DFT results

DFT (r2SCAN) run on Heusler MnCo2Sb finished: atomic volume = 13.3 Å³/atom
DFT (r2SCAN) run on yttrium rhodium boride YRhB2 (Pnma, no. 62), spin polarisation off finished: atomic volume = 12.6 Å³/atom
r2SCAN+rVV10 run on Ge2AsTe2 (R-3m) finished: magnetic moment per atom = 0.00 μB/atom
DFT (r2SCAN) run on magnesium titanium rhodium boride MgTiRh6B (F-43m, no. 216), spin polarisation off finished: shear modulus of elasticity = 106 GPa, Young's modulus = 276 GPa